Calculated properties

RPBE predicts that MoReNa2O6 in R-3 (+3.6% shear deformation between [1-100] and [0001]) has an average DOS within approximately ±0.2 eV of the Fermi level of 0.282 states/eV per atom.